compound; space group; method; remark; result
Cd2Ge2Sb3P; C2, #5; r²SCAN; doubtful: the gap is so narrow that the bands may be crossed or inverted; theoretical direct gap Eg,dir 0.127 eV
Pb3SSe2; P-3m1, #164; PBEsol; without LO-TO splitting; highest-frequency Γ mode without LO–TO splitting 200 cm-1